Simulation summary

We ran r²SCAN molecular dynamics on the recoil ejection of Br from the surface of β-Si3N4(0001) with 6.0 NH2 and 6.0 NH per nm², then modified (NH2 replaced by Br: 0.7 per nm²) (kick along the outward normal to the Br atom, which has 1 Br-Si bond to the surface and lies 0.28 Å below the highest atom, 1.50 nm² cell at 0 K, one trajectory after a recoil of 6.064 eV) and found that its force pulling the Br back (at 14.8 fs) is 1.79 eV/Å, its force pulling the Br back (at 28.3 fs) is 1.64 eV/Å, its force pulling the Br back (at 44.8 fs) is 1.20 eV/Å, its force pulling the Br back (at 61.3 fs) is 0.79 eV/Å and its force pulling the Br back (at 79.3 fs) is 0.56 eV/Å.